Simulation summary

a-SiO2 with an areal Si-CH3 density of 4.1 per nm², one impact of a neutral 25 eV Xe atom, incident along the normal, aimed at a point 0.1 Å from the highest Si atom, on a line that passes 1.28 Å from H 1.7 Å above the top and 1.40 Å from C 0.8 Å above the top, slab at 0 K, at the moment of the greatest force on the projectile by r²SCAN molecular dynamics (remark: the total energy wasn't well conserved; one trajectory, not a mean; a learned potential made the glass) -> projectile kinetic energy Ek 9.50 eV